Computed values

Calculations on Pb-substituted Σ7 (321)[-111] symmetric tilt GB of fcc Au (boundary decorated with one Pb atom per 0.32 nm², elongated along its normal at 0 K with the cross-section held fixed, bicrystal cell of 44 sites, smallest width 5.1 Å, interboundary distance 12 Å) with RPBE (remark: not checked against measurements; the boundary with Pb rearranged before its highest stress) yield a segregation-induced change in ideal GB tensile strength relative to the clean GB of -29.1 %.